DFT results

| Compound | System | Theory | Remark | Minimum bond distance r_min(Si–Ni) [Å] | Si-Ni bond length (max) [Å] | r(Si-Si) [Å] | Interatomic distance of the Si-Cl bond (substrate to adsorbate) [Å] |
|---|---|---|---|---|---|---|---|
| NiSi(010) (clean surface, Pnma indexing, b = shortest axis) | surface Si atom (bonded to 4 Ni and Si, and to Cl of the adsorbate; level with the adsorbate-free surface's top heavy atom) beside intact adsorbed WOCl4, θ = 0.89 nm⁻² | r2SCAN+rVV10 | the thin slab distorts; the surface is metastable, as it has a lower form; at best metastable, as a reacted form is lower | 2.26 | 2.39 | 2.47 | 2.22 |